Calculated properties

formula & space group & case & method & remark & result \\
\hline
bixbyite In2O3 & Ia-3 & N on O's site, net spin 0 μB at charge +1 and 1 μB at charge 0 & HISS & one charge is never the lowest (negative U) & mass-weighted structural difference ΔQ = (Σ m$_{i}$ ΔR_i²)^½ between charge states +1 and 0 5.86 amu^½ Å; maximum atomic displacement between charge states +1 and 0 0.82 angstrom \\
homogeneous gas-phase protolytic reaction between SiHF$_{2}$CH$_{3}$ and HF producing SiHF$_{3}$ and CH$_{4}$ & - & - & transition-state theory with Eckart tunneling on ωB97M-V//ωB97X-D3(BJ) & this method missed its lab check on rates & log10 of the per-collision reaction probability at 100 °C in the high-pressure limit -22.4; log10 of the per-collision reaction probability at 200 °C in the high-pressure limit -18.7; log10 of the per-collision reaction probability at 300 °C in the high-pressure limit -16.2; log10 of the per-collision reaction probability at 400 °C in the high-pressure limit -14.4 \\
amorphous ternary oxide containing gallium and zinc in a mole ratio of 1 to 1 & - & O atom (bonded to 2 Ga and 2 Zn; 3.33 Å from the defect) at interstitial H (charge +1; as a hydroxyl; nearest metals Ga at 2.4 Å, Zn at 2.7 Å, Ga at 2.8 Å, Zn at 2.8 Å and Ga at 3.4 Å) & r2SCAN & such values missed their lab check; a learned potential made the glass & ¹⁷O C_Q 1.97 MHz; asymmetry parameter η of the electric field gradient tensor 0.21 \\
bixbyite Y$_{2}$O$_{3}$ & - & substitutional zirconium on the yttrium site next to substitutional zirconium on the yttrium site, charge 0, on the Y site with 6 O at 2.25 to 2.33 Å, atom: Zr with 6 O at 2.10 to 2.72 Å, part of the defect & HSE06 ΔSCF on r2SCAN geometries & such values missed their lab check, which had only other elements & Zr 3d binding energy minus that of zirconium substituting for yttrium in charge state +1 -1.74 eV \\
diamond-cubic Ge & Fd-3m & interstitial Fe, neutral, 2 unpaired electrons, 1e20 defects/cm³ & r2SCAN + T-matrix and Boltzmann transport & this method missed its lab check; leaves out scattering by the defect's spin or reorientation; sensitive to a small gap between the defect's levels & average phonon-defect scattering rate at 0.5 THz 0.023 ns⁻¹; average phonon-defect scattering rate at 1 THz 0.47 ns⁻¹; average phonon-defect scattering rate at 1.5 THz 4.5 ns⁻¹; average phonon-defect scattering rate at 2 THz 48 ns⁻¹; average phonon-defect scattering rate at 3 THz 41 ns⁻¹; average phonon-defect scattering rate at 4 THz 37 ns⁻¹ \\
monoclinic HfO$_{2}$ (-111) slab, initially bare and then modified by exchanging O for 2 F (0.8 per nm²) & - & recoil ejection of HfF2 from the surface, whole-group outward normal kick of HfF$_{2}$ (shared ligands counted), surface bonds 5 Hf-O + 3 F-Hf, Hf depth 1.23 Å below the highest atom, 1.31 nm² cell at 0 K & r2SCAN & - & mean length of its Hf-O bonds to the surface before the kick 2.11 angstrom; mean length of its F-Hf bonds to the surface before the kick 2.32 angstrom; mean Hf–F bond distance within the group prior to the kick 2.46 angstrom; total QTAIM charge of the group prior to recoil 1.15 e; q(Hf) of the kicked atom (Bader partitioning, before recoil) 2.67 e; average QTAIM charge of the Hf atoms directly bonded to it before the impulse 2.64 e \\
the gas-phase reaction Sn(OAc)2 → Sn(OAc) + OAc & - & - & CCSD(T)//PBE0-D3(BJ) & not checked against measurements; the program warned about an electronic state & reaction enthalpy for bond cleavage at 298 K 411.3 kJ/mol \\
wet chemical oxidation of the Si-Si bond in silicon (cluster model Si(OH)$_{3}$-SiH$_{2}$SiH$_{3}$) by aqueous HO$_{2}$⁻ & - & 3 additional explicit water molecules, 1 M etchant, stepwise oxidation & PBE0-D3(BJ)/SMD//B3LYP-D4 & this method missed its lab check & Gibbs free energy of activation ΔG‡ at 25 °C for the greatest climb from the reactants or any previously reached minimum 42.5 kJ/mol; log10 k (Eyring, per bond, k in s⁻¹, 25 °C, 1 M etchant) 5.3 \\
α-quartz SiO2 & P3221 & As on Si's site next to Ga on Si's site, charge -1, spin 1/2, about C1 symmetry, nucleus: Si with 4 O at 1.60 to 1.63 Å, 2.96 Å from the atom with the most spin & HSE06 & this charge is never the stable one & spin-up minus spin-down electron count in the atom's Voronoi cell 0.000 electrons; s-projected spin magnetization within the atom's PAW sphere -0.001 electrons; spin-up minus spin-down p occupation in the atom's PAW sphere -0.002 electrons; N$_{d}$↑ − N$_{d}$↓ in the atom's PAW sphere 0.001 electrons \\
freestanding (100)-oriented Hf$_{0.5}$Zr$_{0.5}$O$_{2}$ thin film 6 cation layers thick, cut from the ferroelectric orthorhombic Pca2_1 phase & - & c-axis polarization, plane-by-plane Hf/Zr alternation, top and bottom each with 2 NH in place of O per 26 Å² cell & one-shot HSE06 on r2SCAN+rVV10 orbitals and geometries & not checked against measurements; the bare film is only metastable & substitution energy relative to the clean slab, per O replaced by NH, with NH$_{3}$ as reactant and H$_{2}$O as by-product (negative if exothermic) 1.021 eV \\
reaction Al(iPr-amd)* → Al* + iPr-amd* on Al/Cu-terminated θ-CuAl2(101) & - & iPr-amd: N,N'-diisopropylacetamidinate & RPBE//rev-vdW-DF2 & this method puts whole depositions too far uphill & energy of reaction with all species adsorbed separately 0.71 eV \\
elementary step SiH$_{2}$I$_{2}$* → SiHI$_{2}$* + H* over Co/Si-terminated CoSi(100) with 20.5 Co adatoms per nm² & - & surface cell area 1.17 nm² & rev-vdW-DF2 & the saddle is mainly another motion than the bond's breaking; further bonds break past the saddle & stretched Si-H bond length in the TS geometry (bond breaking) 1.50 angstrom; imaginary frequency of the transition state (magnitude, rigid slab) 119 cm⁻¹; net Bader charge of the adsorbate at the transition state 0.00 e; ΔZPE‡ (forward) -0.03 eV \\
pristine W(110) & - & band of the Mo-O stretch of O bonded to Mo and W (mixed with the W-O stretch of O bonded to Mo and W; one mode per cell) at the reacting site after the step MoO2Cl2 → MoO2Cl* + Cl*, cell area 1.1 nm² & r2SCAN+rVV10 & the product may have lower forms & average interatomic distance in the bonds that stretch 1.877 angstrom; Cartesian IFC between the bonded atoms in the bond direction 14.8 eV/Å²; participation of the named motion in the band 62 % \\
wurtzite AlN & P6$_{3}$mc & substitutional magnesium on the aluminum site next to substitutional yttrium on the aluminum site, charge 0, spin 1/2, about Cs symmetry, nucleus: N with 3 Al at 1.85 to 1.88 Å and 1 Y at 2.14 Å, 3.7 Å from the atom with the most spin, mean of 2 alike & DD-PBE0 on HSE06 geometries & - & ¹⁴N isotropic hyperfine coupling constant 0.68 MHz; nitrogen-14 anisotropic hyperfine parameter (A∥ − a)/2 1.17 MHz; ¹⁴N quadrupole coupling constant e²qQ/h -1.05 MHz; spin-up minus spin-down electron count in the atom's Voronoi cell 0.021 electrons \\
an extra Ni atom in amorphous LaAlO3 & - & charge +2, mean over cells & HSE06 on r2SCAN geometries & not checked against measurements; a learned potential made the glass; a lower path may be missing; an electronic state is unsure & overall barrier to travel 10 Å from the most stable position 2.59 eV \\
shorted capacitor of polar (Pca21) Hf0.5Zr0.5O2 (001) on Ti-ended TiN(111) and under Mo(110) & - & 8 cation planes thick, ordered alloy, rock-salt TiN and bcc Mo strained to fit the film, abrupt single-domain model, polarization counted from cubic fluorite, polarized away from the top interface & r2SCAN+rVV10 & the same calculation in HSE06 missed its lab check; the film became distorted at an interface & electron injection barrier at the electrode from which the polarization points away 1.49 eV; Φ$_{n}$ (P pointing toward the interface) 0.38 eV; hole barrier height for polarization directed away from the interface 3.08 eV; E$_{F}$ − E$_{V}$ at the interface that the polarisation points towards 4.18 eV \\